| formula | symmetry | functional | elastic constant C44 [GPa] | Poisson's ratio (Hill average) | longitudinal speed of sound in a polycrystal [km/s] | transverse speed of sound in a polycrystal [km/s] | elastic Debye temperature [K] |
|---|---|---|---|---|---|---|---|
| La₂NOCl | P3m1, No. 156 | SevenNet-l3i5 (machine-learned potential) | 14.61 | 0.341 | 3.909 | 1.922 | 230.6 |
| ordered LiIn₀.₅Ga₀.₅S₂ | I4̄2m, No. 121 | PET-MAD-S 1.6+D3(BJ) (machine-learned potential) | 26.61 | 0.302 | 4.879 | 2.600 | 314.8 |